Simulation summary

optB88-vdW predicts that the (11-20) surface of wurtzite CdTe [P63mc] (6.9 Å film) has a surface energy of 0.32 J/m².
GGA-PBEsol predicts that a N_O center in CuBiOTe [P4/nmm] (25% N) has a density of states within about 0.4 eV of the Fermi level of 0.223 states/eV per atom.
GGA-PBEsol gives a N_O center (next to 3 Cd and 1 Sn) in CdSnO3 [C2/m] (5.56% N) (remark: doubtful) a largest spin moment on one atom of 0.484 μB.
PBE+D3(BJ) predicts that Au3Cu3In2Sn [P3m1] has a density of states within about 0.4 eV of the Fermi level of 0.342 states/eV per atom.
WC gives the (11-20) surface of wurtzite AlSb [P63mc] (10.9 Å film) an electron affinity of 3.76 eV. As measured, AlSb (zincblende, F-43m) has an electron affinity of 3.65 eV.
GGA-PBEsol gives a F_O center (next to 1 Hf and 2 Ti) in ordered Hf0.5Ti0.5O2 [C2] (25% F) a lattice constant a of 5.590 Å, a lattice constant b of 5.590 Å, a lattice constant c of 5.810 Å, a mean distance from the doped site to its 3 nearest neighbours of 2.097 Å and a change in volume per atom of 4.524 %.
LDA predicts that ordered Ge1.5Sn0.5SiN4 [P1] has a formation energy of -0.69 eV per atom.
r2SCAN+rVV10 predicts that MnIrSi [Pnma] has a net magnetic moment of 1.23 μB per atom.